Q: What does HSE06 hybrid DFT give for the Fᵢ-Hᵢ complex in m-O₂Zr (charge +1, spin 1/2, about C1 symmetry, nucleus: O with 3 Zr at 2.07 to 2.18 Å and 1 O at 2.25 Å, 2.25 Å from the atom with the most spin)?
A: The ¹⁷O A_iso is -50.5 MHz, the ¹⁷O anisotropic hfi parameter (A∥ − a)/2 is -32.8 MHz, the quadrupolar coupling constant χ of oxygen-17 is -2.86 MHz, the ηQ is 0.58, the spin-up minus spin-down electron count in the atom's Voronoi cell is 0.195 electrons and the atomic s spin population ρs (PAW sphere) is 0.007 electrons.